Relaxed structures from a DFT study of an N vacancy near the interface of pseudomorphic Al0.5Ga0.5N on GaN(0001)

They can include metastable forms and reference structures, such as a clean host or a free molecule. Learned potentials proposed many of the starting structures, and made any amorphous part.

A periodic cell (Al80Ga240N319, net moment 1 μB), relaxed in HSE06:
639
Lattice="12.7344 11.0283 0 -12.7344 11.0283 0 0 0 25.6158" pbc="T T T"
N 0.001 1.84 0.725
N -4.778 4.594 0.682
N -1.591 4.596 0.726
N 1.589 4.594 0.68
N 4.776 4.597 0.724
N -6.37 7.352 0.68
N -3.183 7.354 0.726
N -0.003 7.352 0.682
N 3.185 7.354 0.726
N 6.364 7.352 0.681
N -11.141 10.111 0.724
N -7.962 10.109 0.68
N -4.775 10.111 0.724
N -1.595 10.109 0.681
N 1.593 10.111 0.726
N 4.773 10.109 0.681
N 7.96 10.111 0.726
N 11.14 10.109 0.68
N -9.554 12.866 0.679
N -6.367 12.868 0.724
N -3.187 12.866 0.68
N 0.001 12.869 0.726
N 3.181 12.866 0.681
N 6.369 12.868 0.726
N 9.548 12.865 0.681
N -4.779 15.623 0.68
N -1.591 15.626 0.725
N 1.589 15.623 0.681
N 4.776 15.625 0.726
N -3.183 18.382 0.725
N -0.003 18.381 0.68
N 3.184 18.383 0.725
Ga -3.189 3.674 1.334
Ga 0.004 3.679 1.347
Ga 3.178 3.674 1.333
Ga -4.782 6.431 1.333
Ga -1.588 6.436 1.347
Ga 1.586 6.431 1.333
Ga 4.779 6.436 1.347
Ga -9.547 9.194 1.347
Ga -6.373 9.188 1.333
Ga -3.18 9.194 1.347
Ga -0.006 9.188 1.334
Ga 3.188 9.194 1.347
Ga 6.362 9.188 1.334
Ga 9.555 9.194 1.347
Ga -7.965 11.945 1.333
Ga -1.598 11.946 1.333
Ga 4.77 11.945 1.334
Ga 11.137 11.945 1.334
Ga -11.138 11.951 1.347
Ga -4.772 11.951 1.346
Ga 1.596 11.951 1.347
Ga 7.963 11.951 1.347
Ga -6.364 14.708 1.346
Ga -3.19 14.703 1.333
Ga 0.004 14.708 1.347
Ga 3.178 14.702 1.334
Ga 6.371 14.708 1.347
Ga -4.781 17.459 1.333
Ga -1.588 17.465 1.347
Ga 1.586 17.46 1.333
Ga 4.779 17.465 1.347
Ga -0.005 20.217 1.333
N -3.186 3.675 3.296
N 0.002 3.677 3.304
N 3.181 3.675 3.295
N -4.778 6.432 3.295
N -1.59 6.434 3.304
N 1.589 6.432 3.296
N 4.777 6.434 3.303
N -9.55 9.192 3.303
N -6.37 9.19 3.295
N -3.183 9.192 3.303
N -0.003 9.189 3.295
N 3.185 9.191 3.304
N 6.365 9.19 3.295
N 9.553 9.192 3.304
N -11.141 11.949 3.304
N -7.962 11.947 3.295
N -4.775 11.949 3.303
N -1.594 11.947 3.295
N 1.593 11.949 3.303
N 4.773 11.947 3.295
N 7.961 11.949 3.304
N 11.141 11.946 3.296
N -6.366 14.706 3.303
N -3.186 14.704 3.295
N 0.001 14.706 3.303
N 3.181 14.704 3.295
N 6.368 14.706 3.303
N -4.778 17.461 3.295
N -1.59 17.463 3.303
N 1.589 17.461 3.295
N 4.776 17.463 3.303
N -0.002 20.218 3.295
Ga -0.001 1.838 3.932
Ga -4.775 4.596 3.934
Ga -1.593 4.594 3.931
Ga 1.592 4.596 3.935
Ga 4.774 4.595 3.931
Ga -6.367 7.353 3.933
Ga -3.185 7.352 3.93
Ga 0.001 7.353 3.934
Ga 3.182 7.352 3.931
Ga 6.367 7.353 3.934
Ga -11.144 10.109 3.931
Ga -7.959 10.11 3.934
Ga -4.777 10.109 3.929
Ga -1.592 10.11 3.933
Ga 1.59 10.109 3.93
Ga 4.776 10.11 3.934
Ga 7.958 10.109 3.931
Ga 11.143 10.11 3.935
Ga -9.55 12.867 3.935
Ga -6.369 12.866 3.93
Ga -3.183 12.868 3.933
Ga -0.002 12.866 3.93
Ga 3.184 12.867 3.934
Ga 6.366 12.866 3.931
Ga 9.552 12.867 3.935
Ga -4.775 15.624 3.934
Ga -1.594 15.624 3.93
Ga 1.592 15.625 3.934
Ga 4.774 15.623 3.93
Ga -3.185 18.38 3.931
Ga 0 18.382 3.934
Ga 3.182 18.381 3.931
N 0 1.838 5.893
N -4.775 4.595 5.892
N -1.592 4.594 5.892
N 1.592 4.595 5.894
N 4.774 4.595 5.891
N -6.367 7.352 5.891
N -3.184 7.351 5.89
N 0 7.352 5.893
N 3.183 7.352 5.891
N 6.367 7.352 5.893
N -11.143 10.11 5.892
N -7.96 10.109 5.893
N -4.776 10.109 5.889
N -1.592 10.11 5.891
N 1.591 10.109 5.89
N 4.775 10.109 5.893
N 7.958 10.109 5.891
N 11.143 10.11 5.894
N -9.551 12.866 5.894
N -6.368 12.866 5.891
N -3.184 12.867 5.891
N -0.001 12.867 5.89
N 3.184 12.867 5.892
N 6.367 12.866 5.891
N 9.552 12.866 5.894
N -4.776 15.624 5.892
N -1.593 15.624 5.891
N 1.591 15.624 5.892
N 4.774 15.623 5.89
N -3.185 18.381 5.891
N 0 18.382 5.893
N 3.182 18.381 5.891
Ga -3.183 3.676 6.525
Ga 0 3.675 6.527
Ga 3.184 3.676 6.526
Ga -4.775 6.433 6.524
Ga -1.593 6.433 6.524
Ga 1.592 6.433 6.526
Ga 4.774 6.433 6.525
Ga -9.552 9.19 6.526
Ga -6.367 9.19 6.523
Ga -3.184 9.19 6.523
Ga 0 9.191 6.524
Ga 3.183 9.19 6.524
Ga 6.367 9.19 6.525
Ga 9.55 9.19 6.526
Ga -11.143 11.947 6.527
Ga -7.959 11.947 6.525
Ga -4.776 11.947 6.523
Ga -1.592 11.948 6.524
Ga 1.591 11.947 6.524
Ga 4.775 11.947 6.525
Ga 7.958 11.947 6.525
Ga 11.143 11.948 6.527
Ga -6.368 14.705 6.525
Ga -3.184 14.705 6.524
Ga -0.001 14.704 6.524
Ga 3.183 14.705 6.524
Ga 6.366 14.704 6.524
Ga -4.776 17.462 6.525
Ga -1.593 17.462 6.525
Ga 1.591 17.462 6.525
Ga 4.774 17.461 6.524
Ga 0.001 20.219 6.527
N -3.183 3.675 8.483
N 0.001 3.674 8.49
N 3.184 3.675 8.486
N -4.775 6.432 8.481
N -1.592 6.432 8.484
N 1.592 6.432 8.484
N 4.775 6.432 8.486
N -9.553 9.19 8.487
N -6.367 9.189 8.481
N -3.184 9.189 8.483
N 0 9.19 8.482
N 3.183 9.19 8.485
N 6.367 9.19 8.483
N 9.551 9.19 8.486
N -11.142 11.947 8.489
N -7.959 11.947 8.485
N -4.775 11.947 8.483
N -1.592 11.947 8.482
N 1.591 11.947 8.484
N 4.775 11.947 8.483
N 7.959 11.946 8.486
N 11.145 11.948 8.487
N -6.368 14.705 8.485
N -3.184 14.705 8.482
N -0.001 14.704 8.485
N 3.183 14.704 8.482
N 6.366 14.703 8.484
N -4.776 17.462 8.483
N -1.592 17.462 8.486
N 1.591 17.461 8.483
N 4.774 17.461 8.484
N 0.002 20.22 8.487
Ga 0.001 1.836 9.125
Ga -4.775 4.595 9.115
Ga -1.593 4.594 9.118
Ga 1.594 4.595 9.12
Ga 4.774 4.594 9.121
Ga -6.366 7.351 9.114
Ga -3.185 7.351 9.117
Ga 0 7.353 9.115
Ga 3.182 7.351 9.119
Ga 6.367 7.352 9.117
Ga -11.143 10.11 9.124
Ga -7.957 10.107 9.114
Ga -4.776 10.108 9.116
Ga -1.591 10.11 9.114
Ga 1.59 10.108 9.118
Ga 4.776 10.11 9.116
Ga 7.957 10.108 9.119
Ga 11.143 10.109 9.118
Ga -9.549 12.866 9.118
Ga -6.366 12.866 9.116
Ga -3.182 12.867 9.115
Ga -0.002 12.866 9.118
Ga 3.184 12.867 9.115
Ga 6.366 12.865 9.118
Ga 9.552 12.866 9.117
Ga -4.775 15.624 9.116
Ga -1.594 15.623 9.119
Ga 1.592 15.623 9.116
Ga 4.774 15.622 9.118
Ga -3.186 18.38 9.12
Ga 0.001 18.381 9.117
Ga 3.182 18.379 9.118
N 0.005 1.833 11.091
N -4.773 4.593 11.072
N -1.594 4.592 11.079
N 1.597 4.594 11.08
N 4.77 4.591 11.084
N -6.365 7.349 11.07
N -3.186 7.349 11.077
N 0.001 7.353 11.071
N 3.181 7.351 11.078
N 6.367 7.352 11.075
N -11.143 10.114 11.09
N -7.955 10.106 11.071
N -4.776 10.107 11.075
N -1.59 10.111 11.071
N 1.589 10.108 11.078
N 4.777 10.11 11.073
N 7.956 10.106 11.08
N 11.145 10.11 11.076
N -9.545 12.866 11.08
N -6.366 12.865 11.076
N -3.181 12.868 11.072
N -0.003 12.865 11.078
N 3.185 12.867 11.073
N 6.365 12.863 11.079
N 9.554 12.865 11.074
N -4.775 15.624 11.074
N -1.596 15.623 11.079
N 1.593 15.624 11.073
N 4.772 15.62 11.078
N -3.187 18.379 11.08
N 0.002 18.383 11.075
N 3.18 18.378 11.078
Ga -3.186 3.673 11.716
Ga 0.001 3.678 11.707
Ga 3.182 3.671 11.724
Ga -4.777 6.429 11.715
Ga -1.59 6.434 11.705
Ga 1.589 6.434 11.716
Ga 4.775 6.433 11.709
Ga -9.547 9.188 11.706
Ga -6.365 9.184 11.712
Ga -3.181 9.19 11.704
Ga -0.003 9.189 11.715
Ga 3.184 9.191 11.705
Ga 6.363 9.187 11.717
Ga 9.552 9.19 11.707
Ga -7.953 11.941 11.708
Ga -4.771 11.946 11.704
Ga -1.594 11.946 11.715
Ga 1.593 11.948 11.705
Ga 4.772 11.945 11.716
Ga 7.96 11.947 11.706
Ga 11.141 11.944 11.719
Ga -11.131 11.952 11.72
Ga -6.366 14.705 11.708
Ga -3.187 14.703 11.717
Ga 0 14.705 11.705
Ga 3.18 14.702 11.716
Ga 6.368 14.704 11.705
Ga -4.78 17.459 11.718
Ga -1.591 17.463 11.707
Ga 1.589 17.459 11.717
Ga 4.777 17.461 11.705
Ga -0.002 20.218 11.72
N 3.152 3.644 13.708
N -3.214 3.656 13.683
N 0.028 3.695 13.66
N -4.803 6.411 13.681
N 1.56 6.419 13.679
N 4.801 6.446 13.664
N -1.561 6.451 13.659
N -9.52 9.204 13.659
N -6.39 9.164 13.676
N -3.151 9.206 13.658
N -0.031 9.176 13.681
N 3.213 9.209 13.66
N 6.335 9.17 13.685
N 9.582 9.208 13.662
N -7.976 11.92 13.68
N -1.623 11.931 13.682
N 4.744 11.929 13.684
N 11.117 11.93 13.686
N -11.092 11.974 13.705
N -4.742 11.961 13.657
N 1.621 11.966 13.659
N 7.989 11.963 13.66
N -6.341 14.72 13.661
N -3.217 14.687 13.685
N 0.028 14.723 13.66
N 3.151 14.687 13.684
N 6.397 14.72 13.659
N -4.809 17.443 13.685
N 1.56 17.444 13.684
N -1.562 17.481 13.662
N 4.806 17.477 13.659
N -0.026 20.205 13.689
Ga -0.001 1.848 14.282
Al -4.777 4.591 14.265
Ga -1.593 4.598 14.281
Al 1.579 4.603 14.273
Ga 4.776 4.594 14.294
Al -6.365 7.344 14.265
Al 6.361 7.348 14.268
Ga -3.182 7.352 14.278
Al -0.004 7.356 14.266
Ga 3.182 7.355 14.281
Ga -11.132 10.106 14.286
Al -7.952 10.089 14.266
Ga -4.771 10.107 14.278
Al -1.594 10.11 14.264
Ga 1.593 10.112 14.279
Al 4.772 10.108 14.266
Ga 7.959 10.108 14.279
Al 11.142 10.108 14.267
Al -9.517 12.854 14.279
Ga -6.355 12.866 14.282
Al -3.186 12.865 14.266
Ga 0.001 12.868 14.279
Al 3.181 12.865 14.265
Ga 6.369 12.866 14.278
Al 9.549 12.864 14.265
Al -4.782 15.621 14.268
Ga -1.592 15.625 14.279
Al 1.588 15.622 14.265
Ga 4.776 15.623 14.279
Ga -3.184 18.381 14.28
Al -0.002 18.381 14.267
Ga 3.186 18.377 14.28
N 0.019 1.862 16.236
N -4.81 4.569 16.16
N -1.577 4.614 16.238
N 1.502 4.645 16.155
N 4.765 4.586 16.246
N -6.391 7.311 16.16
N 6.322 7.324 16.163
N -3.159 7.369 16.236
N -0.048 7.356 16.161
N 3.208 7.377 16.238
N -7.962 10.017 16.151
N -11.104 10.149 16.241
N -4.742 10.121 16.235
N -1.629 10.098 16.16
N 1.619 10.13 16.237
N 4.742 10.092 16.162
N 7.984 10.122 16.238
N 11.108 10.09 16.163
N -3.224 12.848 16.161
N 3.149 12.848 16.162
N 9.514 12.844 16.161
N -6.349 12.871 16.234
N 0.025 12.884 16.237
N 6.393 12.881 16.237
N -4.825 15.599 16.163
N -1.57 15.641 16.237
N 1.554 15.604 16.162
N 4.8 15.636 16.237
N -3.161 18.395 16.238
N -0.033 18.367 16.163
N 3.206 18.391 16.237
Ga -8.032 11.905 16.733
Ga 3.072 3.621 16.782
Ga -3.198 3.668 16.807
Al -0.003 3.695 16.802
Ga -4.781 6.417 16.806
Al -1.59 6.441 16.801
Al 4.761 6.422 16.803
Ga 1.567 6.461 16.811
Al -9.536 9.189 16.799
Ga -6.357 9.16 16.808
Al -3.177 9.193 16.801
Ga -0.016 9.198 16.807
Al 3.187 9.198 16.802
Ga 6.352 9.179 16.805
Al 9.552 9.191 16.802
Al -4.779 11.944 16.801
Ga -1.607 11.946 16.806
Ga 4.764 11.942 16.806
Al 7.959 11.947 16.801
Ga 11.124 11.939 16.807
Al -11.145 11.98 16.805
Al 1.594 11.953 16.801
Al -6.388 14.694 16.801
Ga -3.204 14.699 16.804
Al 0 14.708 16.801
Ga 3.171 14.699 16.805
Al 6.369 14.705 16.801
Ga -4.794 17.451 16.806
Al -1.59 17.466 16.801
Ga 1.58 17.454 16.806
Al 4.78 17.461 16.8
Ga -0.009 20.219 16.807
N 0.029 3.702 18.696
N -1.56 6.456 18.696
N 4.804 6.455 18.696
N -9.517 9.208 18.692
N -3.15 9.21 18.696
N 3.216 9.214 18.697
N 9.585 9.211 18.696
N -8.001 11.929 18.734
N -11.099 11.977 18.684
N -4.744 11.966 18.694
N 1.623 11.97 18.696
N 7.992 11.966 18.696
N -6.339 14.724 18.694
N 0.031 14.726 18.696
N 6.399 14.724 18.696
N -1.559 17.484 18.695
N 4.809 17.481 18.695
N -3.218 3.657 18.766
N 3.143 3.666 18.768
N -4.807 6.412 18.766
N 1.555 6.426 18.77
N -6.395 9.168 18.767
N -0.035 9.178 18.767
N 6.333 9.172 18.765
N -1.627 11.932 18.765
N 4.742 11.93 18.765
N 11.113 11.931 18.765
N -3.219 14.688 18.764
N 3.149 14.687 18.765
N -4.81 17.443 18.765
N 1.558 17.444 18.765
N -0.029 20.205 18.763
Ga 0.007 1.853 19.33
Al -4.783 4.591 19.335
Ga -1.588 4.604 19.335
Al 1.581 4.601 19.333
Ga 4.776 4.601 19.326
Al -6.373 7.346 19.335
Al 6.357 7.348 19.332
Ga -3.177 7.358 19.335
Al -0.01 7.356 19.337
Ga 3.189 7.361 19.337
Ga -11.128 10.115 19.328
Al -7.964 10.108 19.32
Ga -4.768 10.114 19.335
Al -1.6 10.11 19.335
Ga 1.598 10.117 19.336
Al 4.768 10.107 19.334
Ga 7.965 10.113 19.334
Al 11.136 10.107 19.334
Al -9.549 12.873 19.326
Ga -6.37 12.867 19.316
Al -3.194 12.865 19.332
Ga 0.005 12.873 19.334
Al 3.176 12.864 19.334
Ga 6.374 12.871 19.335
Al 9.544 12.863 19.334
Al -4.787 15.619 19.331
Ga -1.588 15.629 19.333
Al 1.583 15.621 19.334
Ga 4.782 15.628 19.334
Ga -3.179 18.385 19.334
Al -0.007 18.379 19.333
Ga 3.191 18.384 19.333
N -4.812 4.575 21.228
N 1.553 4.579 21.227
N -6.404 7.331 21.227
N -0.039 7.336 21.229
N 6.33 7.333 21.225
N -7.994 10.091 21.216
N -1.629 10.092 21.228
N 4.739 10.091 21.227
N 11.107 10.09 21.225
N -9.586 12.848 21.22
N -3.221 12.848 21.225
N 3.147 12.847 21.227
N 9.515 12.846 21.227
N -4.813 15.604 21.224
N 1.555 15.604 21.226
N -0.036 18.363 21.225
N 0.032 1.857 21.29
N -1.564 4.614 21.296
N 4.804 4.615 21.292
N -3.155 7.371 21.297
N 3.212 7.373 21.298
N -11.112 10.131 21.289
N -4.746 10.128 21.296
N 1.621 10.129 21.297
N 7.988 10.127 21.295
N -6.341 12.883 21.285
N 0.028 12.886 21.296
N 6.397 12.884 21.296
N -1.564 15.643 21.295
N 4.804 15.641 21.296
N -3.155 18.399 21.295
N 3.213 18.399 21.294
Ga -3.195 3.671 21.864
Al 0.004 3.682 21.864
Ga 3.172 3.673 21.858
Ga -4.787 6.428 21.864
Al -1.589 6.438 21.867
Ga 1.579 6.431 21.864
Al 4.779 6.437 21.864
Al -9.545 9.196 21.86
Ga -6.379 9.186 21.86
Al -3.18 9.195 21.866
Ga -0.012 9.188 21.865
Al 3.187 9.195 21.866
Ga 6.356 9.185 21.863
Al 9.555 9.194 21.865
Ga -7.97 11.942 21.858
Ga -1.605 11.944 21.864
Ga 4.764 11.943 21.864
Ga 11.133 11.943 21.862
Al -11.136 11.953 21.862
Al -4.774 11.952 21.861
Al 1.595 11.952 21.866
Al 7.963 11.951 21.865
Al -6.366 14.707 21.859
Ga -3.197 14.7 21.862
Al 0.003 14.709 21.865
Ga 3.172 14.7 21.864
Al 6.371 14.708 21.866
Ga -4.788 17.456 21.862
Al -1.588 17.466 21.864
Ga 1.581 17.457 21.863
Al 4.779 17.465 21.865
Ga -0.009 20.215 21.861
N -3.219 3.657 23.823
N 0.034 3.697 23.76
N 3.148 3.658 23.82
N -4.81 6.414 23.823
N 1.556 6.415 23.823
N -1.558 6.454 23.762
N 4.809 6.454 23.76
N -9.516 9.212 23.756
N -6.403 9.172 23.82
N -3.15 9.212 23.761
N -0.035 9.173 23.824
N 3.218 9.212 23.762
N 6.332 9.172 23.823
N 9.585 9.212 23.76
N -7.994 11.928 23.819
N -1.627 11.929 23.823
N 4.741 11.929 23.823
N 11.109 11.929 23.821
N -11.108 11.969 23.757
N -4.743 11.969 23.757
N 1.626 11.969 23.761
N 7.994 11.968 23.761
N -6.334 14.725 23.756
N -3.219 14.686 23.821
N 0.034 14.726 23.76
N 3.148 14.686 23.823
N 6.401 14.725 23.761
N -4.81 17.443 23.822
N 1.557 17.443 23.822
N -1.557 17.483 23.76
N 4.809 17.483 23.76
N -0.034 20.201 23.82
Ga 0.005 1.842 24.388
Al -4.78 4.594 24.398
Ga -1.587 4.599 24.389
Al 1.587 4.594 24.396
Ga 4.779 4.599 24.386
Al -6.372 7.351 24.396
Ga -3.18 7.356 24.389
Al -0.005 7.352 24.398
Ga 3.188 7.356 24.389
Al 6.362 7.351 24.397
Ga -11.137 10.114 24.387
Al -7.964 10.109 24.395
Ga -4.772 10.114 24.387
Al -1.597 10.109 24.398
Ga 1.596 10.114 24.39
Al 4.771 10.108 24.398
Ga 7.964 10.113 24.389
Al 11.139 10.108 24.396
Al -9.555 12.866 24.395
Ga -6.364 12.871 24.387
Al -3.19 12.866 24.396
Ga 0.004 12.871 24.389
Al 3.179 12.865 24.398
Ga 6.372 12.87 24.389
Al 9.547 12.865 24.398
Al -4.781 15.622 24.395
Ga -1.588 15.628 24.388
Al 1.587 15.623 24.397
Ga 4.779 15.627 24.389
Ga -3.18 18.384 24.388
Al -0.004 18.38 24.397
Ga 3.188 18.385 24.387
